DFT results

formula & space group & case & theory & remark & result \\
\hline
FeCo2PtNi4 & P4mm & neutral Ni-on-Co antisite, 32-atom cell & PBEsol & - & density of states within about 0.4 eV of the Fermi energy 1.101 states/eV per atom; electron spin polarization in an energy window around E$_F$ -48.46 %; total spin moment per cell 34.83 Bohr magnetons; largest atomic spin magnetic moment 2.769 Bohr magnetons \\
Cu1 F5 Rb2 & No. 123 & - & HSE06 & - & calculated largest spacing between adjacent energy levels near the Fermi level 4.170 eV; calculated energy of the lowest unoccupied state relative to the highest occupied state 3.515 eV; largest atomic spin magnetic moment 1.185 Bohr magnetons \\
Au4 In3 Pd2 & - & slab cut parallel to the (001) plane, ca. 8 Å thick, in the ordered crystal's own setting, outermost In sites occupied by Sn & BEEF-vdW & - & electron work function 4.8 eV \\
Ag2 Al7 Sr1 Y2 & No. 12 & neutral Y-on-Ag antisite defect, 36-atom supercell, referenced to the pure elements & HSE06 & doubtful: it includes the strain energy of another functional's geometry & formation energy E$_f$ 1.3 eV \\
rutile GeO$_2$ & - & Au-for-Ge substitution, 1 of 8 replaced & HSE06 & - & calculated energy of the lowest unoccupied state relative to the highest occupied state 0.000 eV \\
Fe5 Ga1 & No. 65 & - & HSE06 & doubtful: it includes the strain energy of another functional's geometry & formation energy from the elements -0.1 eV per atom \\
Ag1 Cu6 & No. 148 & (11$\bar{2}$0) face, thickness t = 10.2 Å & PBEsol & - & density of states within about 0.2 eV of the Fermi energy 0.339 states/eV per atom \\
Mo10 W1 & No. 12 & (100) face, thickness t = 4.8 Å & r2SCAN & - & density of states within about 0.2 eV of the Fermi energy 0.971 states/eV per atom \\
Hf5MoRu4 & P4/mmm & (110) surface, 9.1 Å film & HSE06 & - & calculated electronic band gap 0.0 eV \\
O5 Ta2 & No. 55 & - & BLYP & - & directionally averaged hole effective mass (harmonic mean) 5.138 m₀ \\
Sn7 Y3 & No. 65 & neutral vacant Sn site (site 2 of 4), Y-rich environment, 30 atoms per supercell & LDA & doubtful: it includes the strain energy of another functional's geometry & formation energy E$_f$ 1.2 eV \\
CuAl5 & Pmmm & (110) surface, 4.5 Å film & PBEsol & - & electron work function 4.3 eV \\
Al1 Hf1 Nb1 O6 & No. 102 & (100) face, thickness t = 9.3 Å & r2SCAN+rVV10 & doubtful: it includes the strain energy of another functional's geometry & surface energy γ 1.6 J m⁻² \\
Al4 Ru1 Sc5 & No. 123 & (110) face, thickness t = 7.0 Å & optPBE-vdW & doubtful: it includes the strain energy of another functional's geometry & surface energy γ 1.5 J m⁻² \\
Ni12CrGe5 & P-62m & far pair & HSE06 & - & density of states within about 0.4 eV of the Fermi energy 0.332 states/eV per atom; electron spin polarization in an energy window around E$_F$ -5.94 %; total spin moment per cell 14.47 Bohr magnetons; largest atomic spin magnetic moment 3.389 Bohr magnetons \\
As1 Pt1 Sb1 & No. 14 & (001) face, thickness t = 6.3 Å & TM & - & electron work function 4.9 eV \\
Pd6Au2Ag & C2/m & - & r2SCAN+SOC & - & density of states within about 0.2 eV of the Fermi energy 1.044 states/eV per atom \\
Al1 Pb2 Zr5 & No. 15 & Ga-for-Al substitution, 1 of 4 replaced & PET-OMat-S (machine-learned potential) & - & energy of substitution -0.3 eV \\
Heusler MnCo$_2$Sn & - & Pd-for-Mn substitution, 1 of 8 replaced & MACE-MPA-0 (machine-learned potential) & - & energy of substitution 0.5 eV \\
ordered PtS$_{1.5}$Se$_{0.5}$ & No. 12 & ultrathin sheet, 2-layer-thick film & HSE06+D3 & doubtful: two programs disagree under rev-vdW-DF2 & calculated smallest valence-to-conduction band gap at the same k-point 2.266 eV \\
S1 Sb1 U1 & No. 129 & Pu-for-U substitution, 1 of 8 replaced & PBEsol & - & energy of substitution -1.5 eV \\
Np1 Sb4 Y3 & No. 221 & - & PET-OMat-S (machine-learned potential) & - & incompressibility 56 GPa \\
ordered Sc$_{0.125}$In$_{0.75}$Ga$_{0.125}$N & No. 12 & neutral vacant In site (site 2 of 3), simulation box of 32 atoms & HISS & - & calculated largest spacing between adjacent energy levels near the Fermi level 0.372 eV; calculated energy of the lowest unoccupied state relative to the highest occupied state 0.000 eV; total spin moment per cell 3 Bohr magnetons; largest atomic spin magnetic moment 0.583 Bohr magnetons \\
Al1 Cu1 Pt1 Ti1 & No. 216 & neutral Ti-on-Pt antisite defect, 32-atom supercell, referenced to the pure elements & PBEsol & - & formation energy E$_f$ 2.9 eV \\